Simulation summary

At the GGA-PBEsol level, a neutral As vacancy (next to 2 Ga and 2 In) in In2Ga3Al2As7 (space group P1) (28-atom cell) shows a mean outward shift of the defect site's first shell of neighbours of -0.265 Å and a largest shift of a host atom of 0.913 Å.

According to PBE+D3(BJ), a 2D sheet of HfVS4 (space group P2/m) (2 monolayers) has a density of states within about 0.2 eV of the Fermi level of 0.453 states/eV per atom, a spin polarisation near the Fermi level of 89.96 % and a largest spin moment on one atom of 1.042 μB.

At the GFN1-xTB (tight binding) level, chalcopyrite Ga2PAs (space group I-42d) shows a shear modulus (Hill average) of 33.73 GPa, a Young's modulus (Hill average) of 86.00 GPa, an elastic constant C11 of 94.83 GPa, an elastic constant C12 of 47.67 GPa, an elastic constant C13 of 48.24 GPa and an elastic constant C33 of 94.65 GPa.

At the r²SCAN level, Ti3MoSi2C6 (space group C2) (remark: doubtful: the average over energy may be far from the value at the Fermi level itself, and can even change the other way) shows a density of states within about 0.4 eV of the Fermi level of 0.434 states/eV per atom.

According to LDA, N substituting for C (site 3 of 5) in SnSi4C5 (space group Cm) (1 in 15) has a calculated widest gap near the Fermi level of 1.182 eV and a calculated gap between filled and empty levels of 0.000 eV.

At the optB86b-vdW level, a (11-20) slab of Ba2OS (space group R-3m) (8.3 Å thick layer) shows an electron affinity of 1.98 eV.

According to PET-OMAD-S (machine-learned potential), WMoC (space group P3m1) (remark: without LO-TO splitting) has a highest zone-center phonon of 639 cm⁻¹.

According to optB86b-vdW, Cl substituting for Se in zinc-blende BeSe (space group F-43m) (1 in 27) (remark: doubtful: it includes the strain energy of another functional's geometry) has a substitution energy of 1.55 eV.